DFT results

GGA-PBE predicts that a sheet of SnSe (-2% biaxial strain in its plane) (remark: doubtful: the k-points may have missed a band edge, or a crossing of bands) has an ionization energy of 3.89 eV.